Computed values

We ran PBEsol on r2SCAN geometries on a Co substitutional (CoTi) in titanium (Ti) [P6$_{3}$/mmc] (remark: not checked against measurements) and found that its dissolution energy of Co, referenced to bulk Co is 0.26 eV.